Calculations on tetragonal LiZnAl2 intermetallic in #123 with anisotropic Eliashberg theory in r²SCAN yield an anisotropic Eliashberg T_c (r2SCAN) of 0.5 K. Calculations on KW2O6 in Fm-3m with anisotropic Eliashberg theory in r²SCAN yield an anisotropic Eliashberg T_c (r2SCAN) of 0.0 K. Calculations on cubic calcium iridium antimonide CaIrSb in #216 with anisotropic Eliashberg theory in r²SCAN yield an anisotropic Eliashberg T_c (r2SCAN) of 5.4 K. With anisotropic Eliashberg theory in r²SCAN, we obtain for MoB3 in R-3m an anisotropic Eliashberg T_c (r2SCAN) of 0.0 K. Calculations on Ca2AlSiH2 in R3m with anisotropic Eliashberg theory in r²SCAN yield an anisotropic Eliashberg T_c (r2SCAN) of 0.0 K. Calculations on orthorhombic hafnium niobium technetium germanide Hf3NbTc2Ge3 in #38 with anisotropic Eliashberg theory in r²SCAN yield an anisotropic Eliashberg T_c (r2SCAN) of 4.9 K. Calculations on Li2CuSi2 in I41/amd with anisotropic Eliashberg theory in r²SCAN yield an anisotropic Eliashberg T_c (r2SCAN) of 0.0 K. With anisotropic Eliashberg theory in r²SCAN, we obtain for Zr4Ni4Sn3Sb in P-43m an anisotropic Eliashberg T_c (r2SCAN) of 0.0 K.